First-principles data

hexagonal ScTi2B2N2 (No. 194)
functional: DFT (r2SCAN)
ρ: 4.73 g/cm³
energy above the convex hull of competing phases: 50 meV/atom
cohesive energy per atom: 6.66 eV atom⁻¹
total density of states (TDOS) at EF: 0.30 per eV per atom

orthorhombic K2SnSi3O9·H2O (No. 19)
functional: r2SCAN, averaged at 300 K, over all directions
mean hole effective mass mh*: 9.78 m_e